compound; symmetry; case; functional; remark; result
bare C54-TiSi2(001); -; "surface Ti atom (bonded to 2 H and 8 Si, and to C of the adsorbate; level with the adsorbate-free surface's top heavy atom) beside reacted Sn(NMe2)4 (split into C2H6NSn (on Si and Ti), 2 × C2H6N (on Ti) and C2H6N (on Si)), coverage 0.64 per nm²"; r2SCAN on r2SCAN+rVV10 geometries; "the thin slab distorts; the surface is metastable, as it has a lower form; other products may be lower"; "ground-state Bader charge of Ti 1.25 e; net Bader charge of the core-ionized titanium atom, core-hole charge included 0.85 e"
TiN(001)/a-HfO2/TiN(001) stack with 5.2 extra O atoms per nm²; -; "Ti atom (bonded to 2 O at 1.85 to 2.20 Å and 4 N at 2.07 to 2.15 Å; bonded to the added O; in the electrode's outer plane) at O on N's site (in the electrode's outer plane) in a stack"; DFT (r2SCAN); "one small model of the interface; the stack has a lower, rebuilt form"; ground-state Bader charge of Ti 2.04 e
bare TiN(100); -; "surface Ti atom (bonded to 5 N, and to Si of the adsorbate; 0.1 Å below the adsorbate-free surface's top heavy atom) beside reacted SiHCl3 (split into Cl2HSi (on Ti) and Cl (on Ti)), coverage 0.86 per nm²"; r2SCAN on r2SCAN+rVV10 geometries; other products may be lower; "ground-state Bader charge of Ti 1.80 e; net Bader charge of the core-ionized titanium atom, core-hole charge included 1.42 e"
OH-terminated anatase TiO2(001) (4.7 terminal OH nm⁻²); -; "surface Ti atom (bonded to 6 O; 1.5 Å below the adsorbate-free surface's top heavy atom) beside the adsorbed product of the step O-TiCl3* + H2O → O-TiCl2(OH)* + HCl (earlier: TiCl4 binds at O-H and loses Cl as HCl), adsorbate coverage of 0.78 per nm²"; r2SCAN on r2SCAN+rVV10 geometries; "the real surface's full reconstruction is left out; the product may have lower forms"; "ground-state Bader charge of Ti 2.33 e; net Bader charge of the core-ionized titanium atom, core-hole charge included 2.12 e"
hexagonal Ru (ruthenium); P63/mmc, hexagonal; titanium on a ruthenium site at a coherent twin boundary (CTB) on (10-12); DFT (r2SCAN); -; "q_Bader(Ti), tighter site in the fault plane 1.40 e; Ti nearest-neighbor distance, tighter site in the fault plane 2.521 Å; net atomic charge of Ti from Bader analysis, far from the fault 1.45 e; dNN(Ti) far from the fault 2.654 Å; relaxation volume far from the fault 1.8 Å³"
tetragonal Mo2N (dimolybdenum nitride); I41/amd, tetragonal; titanium interstitial (Ti_i); DFT (r2SCAN); -; "q_Bader(Ti) 1.26 e; Ti magnetic moment 0.0 μB; trace of the relaxation volume tensor 19.6 Å³; shortest Ti-N interatomic distance 2.00 Å; shortest Ti-Mo interatomic distance 2.28 Å"